Q: What does r2SCAN + spin-orbit coupling give for holes in NaBN2H6 (P21/c) (remark: The holes are so heavy that they may hop rather than move in bands, which the calculation assumes)?
A: The thermoelectric power (TEP) at 300 K with doping of 1e+18 per cubic centimetre is 782 μV K⁻¹, the thermoelectric power (TEP) at 300 K with doping of 1e+19 per cubic centimetre is 584 μV K⁻¹, the thermoelectric power (TEP) at 300 K with doping of 1e+20 per cubic centimetre is 385 μV K⁻¹ and the thermoelectric power (TEP) at 300 K with doping of 1e+21 per cubic centimetre is 186 μV K⁻¹.

Task: estimate the DFT-r2SCAN result for Ba<sub>4</sub>CaCu<sub>2</sub>O<sub>6</sub>(CO<sub>3</sub>) (Amm2) (remark: Its Cu is formally divalent, but has no moment here. Opposed spins weren't tried, and may lie lower and have a far wider gap, so this state and its values may be false).
Answer: second-order elastic constant C<sub>11</sub> 159 GPa, second-order elastic constant C<sub>12</sub> 42.8 GPa, second-order elastic constant C<sub>13</sub> 39.1 GPa, second-order elastic constant C<sub>22</sub> 179 GPa, second-order elastic constant C<sub>23</sub> 40.6 GPa and second-order elastic constant C<sub>33</sub> 155 GPa

Task: estimate the r2SCAN + spin-orbit coupling result for conduction-band electrons in Sr<sub>2</sub>HfSnO<sub>6</sub> (P2<sub>1</sub>/c).
Answer: thermoelectric power (TEP) at 600 K with doping of 1e+18 per cubic centimetre -509 μV K⁻¹, thermoelectric power (TEP) at 600 K with doping of 1e+19 per cubic centimetre -318 μV K⁻¹, thermoelectric power (TEP) at 600 K with doping of 1e+20 per cubic centimetre -172 μV K⁻¹ and thermoelectric power (TEP) at 600 K with doping of 1e+21 per cubic centimetre -76 μV K⁻¹

Q: What does DFT-r2SCAN give for Ga<sub>4</sub>B<sub>6</sub>O<sub>15</sub> (R3) (evaluated at temperature T = 300 K)?
A: The median heat-carrier speed in the most thermally conductive direction is 3.4 km s⁻¹ and the median τ of heat-carrying phonons along the κ<sub>max</sub> direction is 14 ps.